We ran hybrid DFT (HSE06) on C2H4O2N2 in P21/c and found that its computed band gap is 3.2 eV. We ran r²SCAN+rVV10 on YCoC in P4_2/mmc and found that its surface energy of the lowest termination of the easiest face is 1.49 J/m² and its work function of the lowest termination of the easiest face is 3.04 eV. We ran DFT-PBEsol on Cu4Si in I4/m and found that its volume is 11 Å³ per atom. When Sc2CoAgSn2 in P3m1 is calculated with r²SCAN+rVV10, the shear modulus is 45 GPa and the Young's modulus is 115 GPa. We ran DFT-PBEsol on LiBa3Mg in Pmc2_1 and found that its formation energy is 0.0 eV per atom. When HoAuS2 in P3m1 is calculated with hybrid DFT (HSE06) (remark: 4f levels left out), the computed least direct gap is 1.83 eV. We ran DFT (r2SCAN) on a (20-1)-oriented Nb2NiGe2 surface in C2/m (NM calculation) and found that its surface energy is 1.7 J/m². When a (10-15)-oriented Pr3Al4Si6 surface in P-3m1 is calculated with DFT (r2SCAN), the surface energy is 0.9 J/m². When Cs24Cr7WO28 in P1 is calculated with hybrid DFT (HSE06), the volume is 24 Å³ per atom. When monoclinic Cu2SiS3 is calculated with DFT (r2SCAN), the magnetic moment is 0.0 μB per atom. As measured, SnO2 (tetragonal, P42/mnm) has a formation enthalpy of -577.6 kJ/mol (298.15 K). When alpha-PbO2-type stannic oxide is calculated with hybrid DFT (HSE06), the formation energy is -1.7 eV per atom. When BaAu2Bi4 in P4_2/mnm is calculated with r²SCAN+rVV10, the bulk modulus is 59 GPa. We ran DFT (r2SCAN) on the (114) surface of SrRuO4 in I41/a (remark: perhaps lowered by a distortion) and found that its surface energy is 0.5 J/m². We ran hybrid DFT (HSE06) on BiRuO4 in P21/c and found that its computed least direct gap is 1.45 eV. When HgCd2Te2S in Cmc21 is calculated with r²SCAN+rVV10, the formation energy is -0.4 eV per atom. When a sulfur interstitial in Hf5Si4 in P4_12_12 is calculated with DFT (r2SCAN), the binding energy of one added S atom is -0.38 eV, the volume that one added S atom takes up is 17.7 Å³ and the change of the cell's net moment with one S atom added is 0.00 μB.